DFT results

When Os replacing Zr in monoclinic zirconia (P2₁/c) (charge -1, spin 1/2, about C1 symmetry, nucleus: Zr with 7 O at 2.04 to 2.29 Å, 3.34 Å from the atom with the most spin) is calculated with DD-PBE0 on HSE06 geometries (remark: hardly checked against measurements for such a metal; the isotropic part lacks core polarization), the ⁹¹Zr anisotropic hyperfine coupling constant b (A∥ = a + 2b) is -0.71 MHz.
We ran DD-PBE0 on HSE06 geometries on a defect pair of Y replacing Hf and F replacing O in HfZrO₄ (HZO) (Pc) (polar orthorhombic phase, Hf and Zr in alternate (001) planes, charge +1, spin 1/2, on the O site with 2 Hf and 1 Zr at a mean 2.11 Å, about C1 symmetry, nucleus: Zr with 7 O at 2.05 to 2.24 Å, 2.17 Å from the atom with the most spin) (remark: a lower, rearranged state exists; the isotropic part lacks core polarization) and found that its ⁹¹Zr anisotropic hyperfine coupling constant b (A∥ = a + 2b) is -0.57 MHz.
We ran r2SCAN on HSE06 geometries on a defect pair of Zr replacing Hf and N replacing O in monoclinic hafnium oxide (P2₁/c) (charge +2, spin 1/2, on the O site with 3 Hf at a mean 2.08 Å, about C1 symmetry, nucleus: Zr with 6 O at 2.04 to 2.28 Å and 1 N at 2.15 Å, part of the defect, 2.15 Å from the atom with the most spin) (remark: the isotropic part lacks core polarization; in a test radical the isotropic part was over 25% off the all-electron value) and found that its ⁹¹Zr anisotropic hyperfine coupling constant b (A∥ = a + 2b) is -1.02 MHz.
We ran DD-PBE0 on HSE06 geometries on Zn on Al's site next to Zr on Al's site in wurtzite AlN (P63mc) (charge +1, spin 1/2, about Cs symmetry, nucleus: Zr with 5 N at 2.03 to 2.93 Å, part of the defect, 4.98 Å from the atom with the most spin) (remark: the isotropic part lacks core polarization) and found that its ⁹¹Zr anisotropic hyperfine coupling constant b (A∥ = a + 2b) is -1.23 MHz.
When a defect pair of Zr replacing Si and Zr replacing Si in alpha-quartz silica (charge -1, spin 1/2, about C1 symmetry, nucleus: Zr with 4 O at 1.93 to 1.97 Å, part of the defect, 3.06 Å from the atom with the most spin) is calculated with HSE06 (remark: hardly checked against measurements for such a metal; a lower, rearranged state exists; the orbital term is left out, and may be large; the isotropic part lacks core polarization), the ⁹¹Zr anisotropic hyperfine coupling constant b (A∥ = a + 2b) is -15.1 MHz.
We ran DD-PBE0 on HSE06 geometries on Cl on O's site next to Zr on Al's site in alpha-Al2O3 (R-3c) (charge +1, spin 1/2, about C1 symmetry, nucleus: Zr with 5 O at 2.01 to 2.27 Å and 1 Cl at 2.39 Å, part of the defect and with the most spin) (remark: hardly checked against measurements for such a metal; the orbital term is left out, and may be large; the isotropic part lacks core polarization) and found that its ⁹¹Zr anisotropic hyperfine coupling constant b (A∥ = a + 2b) is 24.4 MHz.
When Y on La's site next to Zr on La's site in hexagonal La2O3 (P-3m1) (charge 0, spin 1/2, about Cs symmetry, nucleus: Zr with 5 O at 2.06 to 2.13 Å, part of the defect and with the most spin) is calculated with DD-PBE0 on HSE06 geometries (remark: this charge is never the stable one; the isotropic part lacks core polarization), the ⁹¹Zr anisotropic hyperfine coupling constant b (A∥ = a + 2b) is -7.12 MHz.
When La on Zr's site next to N on O's site in ZrSiO4 (I41/amd) (charge 0, spin 1, about Cs symmetry, nucleus: Zr with 7 O at 2.05 to 2.30 Å and 1 N at 2.29 Å, 2.29 Å from the atom with the most spin) is calculated with r2SCAN on HSE06 geometries (remark: the ground state is unsure; the isotropic part lacks core polarization; in a test radical the isotropic part was over 25% off the all-electron value), the ⁹¹Zr anisotropic hyperfine coupling constant b (A∥ = a + 2b) is 0.68 MHz.